DFT results

Formula, Symmetry, Case, Method, Remark, Result, experiment
HfIr, Pnma, -, r2SCAN, -, volume 17.9 Å3/atom, -
KNa2BiF6, Pmn21, -, r2SCAN, -, ΔEf -2.82 eV/atom, -
KGdTe4, P4/nbm, -, PBE, -, magnetic moment per atom 0.00 μB/atom, -
Na2HgO2, I4/mmm, -, r2SCAN+rVV10, -, mass density 6.19 g/cm³; formation energy ΔEcp relative to the most competing phases -146 meV atom⁻¹; cohesive energy (E_coh) 2.97 eV/atom, -
TiTaO4, Cmmm, NM calculation, PBE, -, mass density 7.11 g/cm³; cohesive energy (E_coh) 7.16 eV/atom; total density of states (TDOS) at EF 0.72 per eV per atom, -
K2HfS3, C2/m, -, r2SCAN, -, mass density 3.89 g/cm³; formation energy ΔEcp relative to the most competing phases -24 meV atom⁻¹; cohesive energy (E_coh) 4.54 eV/atom, -
Fe(CN)2, P-31m, -, r2SCAN, -, max. atomic moment 3.39 μ_B; saturation magnetisation μ_0M_s 0.00 T; ferromagnetic stabilization energy relative to the lowest competing magnetic order -4 meV per magnetic atom, -
ScInSe2, R-3m, -, r2SCAN, -, first-stage gravimetric selenium release capacity 12.4 %, -
RbNbF6, Fm-3m, -, PBE, -, magnetic moment per atom 0.00 μB/atom, -
Ca13Ni2Zn3, Immm, NM calculation, r2SCAN, -, volume 32.0 Å3/atom, -
Mn2Ni3As3, P63/mcm, -, r2SCAN, -, max. atomic moment 3.81 μ_B; saturation magnetisation μ_0M_s 0.80 T; abs(P(EF)) 5 %; ferromagnetic stabilization energy relative to the lowest competing magnetic order 18 meV per magnetic atom, -
Cs2Mg3SiAs4, C222, -, r2SCAN, -, mass density 3.86 g/cm³; formation energy ΔEcp relative to the most competing phases -23 meV atom⁻¹; cohesive energy (E_coh) 2.99 eV/atom, -
SnO2, Cm, -, HSE06, -, ΔEf -1.44 eV/atom, "SnO2 (tetragonal, P42/mnm): formation enthalpy = -580.7 kJ/mol, or -2.006 eV/atom (298 K)"
CaPd6B3, P-6m2, -, r2SCAN, -, mass density 7.64 g/cm³; cohesive energy (E_coh) 4.87 eV/atom; total density of states (TDOS) at EF 0.43 per eV per atom, -
Ba2MnIrO6, Fm-3m, -, r2SCAN+U, -, magnetic moment per atom 0.20 μB/atom, -
RhH, Fm-3m, -, r2SCAN, -, magnetic moment per atom 0.36 μB/atom, -
Sr2CrRuO6, Cmc21, transition: Curie, r2SCAN linear response, -, paramagnetic Curie temperature θp from linear-response theory -1066 K; spin-wave bandwidth (linear response) 233 meV, -
LiCaAs, Pnma, -, HSE06, -, calculated direct gap Eg^dir 1.69 eV, -
DyCo2B2, I4/mmm, -, PBE, 4f moments left out, magnetic moment per atom 0.00 μB/atom, -
L-SbOF, Pnma, -, PBE, -, calculated E_gap 3.39 eV, -
NbVO4, I41, -, r2SCAN+rVV10, -, max. atomic moment 1.46 μ_B; saturation magnetisation μ_0M_s 0.35 T; ferromagnetic stabilization energy relative to the lowest competing magnetic order 13.7 meV per magnetic atom, -
Zr2AlSi, Amm2, -, PBE, -, ΔEf -0.73 eV/atom, -
HfSnO4, P2/c, -, an optimally tuned hybrid (PBE-based), -, SR exact-exchange weight from optimal tuning 26.4 %; ⟨r²⟩ − ⟨r⟩² of the Wannier function used for tuning 0.99 Å², -
AsTeCl, P63mc, -, r2SCAN+D4, -, layer exfoliation energy 21.1 meV/Å², -